ZnH$_{12}$TeO$_9$ (space group R3) | MACE-MPA-0 (machine-learned potential) | lowest ω$_{opt}$(Γ) (< 0 if imaginary) 85.67 cm^-1
TiPtO$_4$ (space group C2/m) | rev-vdW-DF2 | atomic volume 11.9 Å3/atom
Ta$_3$Ru$_2$ (space group R$\bar{3}$m) | MS-B86bl (remark: doubtful: it includes the strain energy of another functional's geometry) | ΔE$_f$ 0.18 eV atom⁻¹
Y$_2$Co$_6$Al$_3$B (space group P$\bar{6}$m2) | MACE-MPA-0 (machine-learned potential) (remark: without LO-TO splitting) | highest-frequency Γ mode without LO–TO splitting 491 cm^-1
ZrAu$_4$ (space group I4/m) | MS-B86bl | density of electronic states g(E) within roughly 0.2 eV on either side of the Fermi level 0.358 states/eV per atom
Sc2TaCo (space group Imm2), +1% biaxial strain in the (010) plane | DFT-HSE06 | atomic volume 18.4 Å3/atom
GeSeTe (space group P1) | rev-vdW-DF2 | atomic volume 29.4 Å3/atom
Eu$_2$MgZnAl$_6$ (space group C222), biaxial ε$_∥$ = +1.5%, (100) plane | DFT-HSE06 | degree of spin polarisation around E$_F$ -1.29 % | highest spin moment of any atom 6.987 μ_B | strain energy 4.008 meV atom⁻¹ | mean in-plane stress (negative in compression) 1.904 GPa
GaY$_2$N$_3$ (space group Amm2) | PET-MAD-S 1.6 (machine-learned potential) | ΔE$_f$ -1.24 eV atom⁻¹
MgPb$_4$Zn$_2$Te$_7$ (space group Imm2), at the lattice parameters of MgCd$_4$Zn$_2$Te$_7$ | DFT-r2SCAN | average nearest-neighbour interatomic distance 2.731 angstrom | average nearest-neighbor distance at the 4-coordinate Pb site 2.951 angstrom
Cs₅CoSeO₂ (space group P4/mmm) | DFT-PBEsol | net magnetic moment μ 0.22 μB/atom
C$_6$H$_8$FNS$_2$ (space group P4$_1$) | rVV10 | ΔE$_f$ -0.16 eV atom⁻¹
Sc2Hf2CoIrCu2 (space group P-4m2), +3% biaxial strain in the (100) plane | PET-OMat-S (machine-learned potential) | atomic volume 17.2 Å3/atom
ZrTaSTe$_3$ (space group P3m1), biaxial ε$_∥$ = -3%, (0001) plane | optB88-vdW (remark: doubtful) | strain energy 16.84 meV atom⁻¹
Ce$_2$GeCl$_2$ (space group P$\bar{3}$m1), P = 4 GPa | rev-vdW-DF2 | ΔV/V$_0$ -10.05 %
Ag$_2$ZnSnS$_4$ (silver zinc tin sulfide) (space group I$\bar{4}$2m) | DFT-PBEsol | atomic volume 22.2 Å3/atom
Nb$_2$Co$_2$GeTi (space group Pmc2$_1$) | MACE-MPA-0 (machine-learned potential) | polycrystalline shear modulus in the Voigt-Reuss-Hill approximation 42.36 GPa | E$_{Hill}$ 117.9 GPa | Poisson's ratio (Hill) 0.392 | isotropic aggregate V$_P$ 5.446 km s⁻¹ | shear sound speed (polycrystalline) 2.298 km s⁻¹ | Debye temperature derived from elastic moduli 316.3 K
B5SbAs4 (space group R3m) | SevenNet-l3i5 (machine-learned potential) | c$_{44}$ 54.19 GPa | Poisson's ratio (Hill) 0.276 | empirical Vickers hardness estimate 9.126 GPa | isotropic aggregate V$_P$ 6.032 km s⁻¹ | shear sound speed (polycrystalline) 3.355 km s⁻¹ | Debye temperature derived from elastic moduli 454.0 K
HfZr$_3$Co$_4$Pd$_4$In$_4$ (space group P$\bar{4}$3m) | MACE-MPA-0 (machine-learned potential) | ΔE$_f$ -0.43 eV atom⁻¹
CsKTeSe (space group P3m1), [11$\bar{2}$0] axis strained uniaxially by +1.2% | DFT-HSE06 | electron effective mass 0.36 m0
In3Al3P4As2 (space group P3m1), +3% biaxial strain in the (0001) plane | MS0 | atomic volume 25.1 Å3/atom
Os2Fe4GaSn (space group Amm2), -1.2% biaxial strain in the (010) plane | LAK | net magnetic moment μ 1.60 μB/atom
InAl$_2$ (space group P$\bar{3}$m1), biaxial ε$_∥$ = -3%, (0001) plane | DFT-r2SCAN | strain along the (0001) plane normal 3.355 %
Cu6Sn (space group R-3m) | DFT-PBEsol | atomic volume 12.8 Å3/atom